Simulation summary

compound & symmetry & system & functional & remark & electron affinity χ [eV] \\
\hline
tetragonal RbCaCl$_{3}$(100) slab & P4/mbm & 11.1 Å film & r²SCAN & - & 1.82 \\
BeTlCl3 & C2/m & (110) surface, 13.5 Å film & HSE06 & - & 2.20 \\
AlGaSrSe4 (100) & P4/nbm & 15.3 Å film & GGA-PBEsol & - & 4.13 \\
WSTe & Imm2 & sheet, 1 layer & HISS & - & 3.67 \\
tetragonal BaZnTiSe$_{4}$(100) slab & P4/nbm & 16.3 Å film & HISS & - & 3.71 \\
CuVO3 & Cm & (010) surface, 6.3 Å film & r²SCAN & - & 4.62 \\
monoclinic Al$_{2}$NP(010) slab & Cm & 3.5 Å film & r²SCAN & - & 2.99 \\
monoclinic BaScCuTe$_{3}$(001) slab & P2$_{1}$/m & 9.2 Å film & r²SCAN & - & 3.77 \\
orthorhombic Pb$_{4}$CdS$_{5}$(100) slab & Immm & 8.2 Å film & r²SCAN & doubtful: the cells may differ in a second way, such as a distortion that only some of them made, so their differences needn't come from the stated change & 3.23 \\
monoclinic In$_{2}$GaAl$_{2}$As$_{5}$(100) slab & C2 & 9.2 Å film & optB88-vdW & - & 3.74 \\
monoclinic InAl$_{3}$AsSb$_{3}$(010) slab & Cm & 4.3 Å film & HSEsol & - & 3.56 \\
Ba2InO3Cl & P4/nmm & (100) surface, 6.3 Å film & HISS & - & 2.15 \\
monoclinic InSbS$_{3}$ & C2/m & isolated sheet, 1 layer & LDA & - & 4.76 \\
AgBr & - & (110)-oriented slab, about 14 Å thick & revTPSS & - & 4.45 \\
hexagonal Cd$_{3}$S$_{2}$Te(10$\bar{1}$0) slab & P6$_{3}$mc & 3.7 Å film & HSE06 & - & 3.37 \\
KBiSeTe & R3m & (11-20) surface, 6.6 Å film & GGA-PBEsol & - & 3.43 \\
RbNbCl6 & R-3m & (11-20) surface, 4.8 Å film & r²SCAN & - & 5.11 \\
In2TeS & - & P substituting for S in a sheet, 1 in 9 & HSE12 & doubtful & 5.17 \\
Mn$_{2}$GeO$_{4}$ & - & (010)-oriented slab, about 14 Å thick, with Co for the outermost Mn & HSE06 & doubtful & 3.80 \\
KLiZnTe2 & I-4m2 & (100) surface, 4.3 Å film & GGA-PBEsol & - & 2.70 \\
Al2SiTe & I-42d & (110) surface, 14.7 Å film & mBEEF & - & 4.51 \\
orthorhombic Sr$_{2}$CdSb$_{2}$(100) slab & Cmc2$_{1}$ & 4.7 Å film & r²SCAN & - & 3.15 \\
Pb2HgS2I2 & C2/m & (010) surface, 4.4 Å film & GGA-PBEsol & - & 3.66 \\
trigonal InSiTe$_{3}$ & P$\bar{3}$1m & isolated sheet, 2 layers & r2SCAN+D3(BJ) & - & 4.49 \\
hexagonal Mg$_{3}$BN$_{3}$(0001) slab & P6$_{3}$/m & 11.2 Å film & WC & - & 2.89 \\
PtCaH4 (100) & Immm & 11.6 Å film & r²SCAN & - & 3.60 \\
monoclinic CdSbO$_{2}$Cl(010) slab & P2$_{1}$/m & 12.0 Å film & r²SCAN & - & 3.26 \\
Ba3MoO6 & C2/m & (010) surface, 9.1 Å film & HISS & doubtful: the cells may differ in a second way, such as a distortion that only some of them made, so their differences needn't come from the stated change & 2.56 \\
ZnRhF6 & R-3 & (10-10) surface, 5.8 Å film & r²SCAN & - & 7.94 \\
Cd4HgS4Te & Imm2 & (100) surface, 4.2 Å film & vdW-DF-cx & - & 3.64 \\
monoclinic ZrSn$_{3}$S$_{7}$Se & Pm & isolated sheet, 2 layers & rVV10 & - & 6.03 \\
InGaTe3 & C2 & (100) surface, 12.8 Å film & r²SCAN & - & 4.49 \\